Ag2GeS3 (Imm2), (0 1 0) surface, thickness t = 11.6 Å
functional: PET-OMat-S (machine-learned potential)
surface energy: 0.16 J/m²

ZrS2Br2, Sb substituting for S (site 1 of 2) in a sheet, 25% Sb
functional: PBEsol
net spin moment of the cell: 1 μB
largest spin moment on one atom: 0.169 μB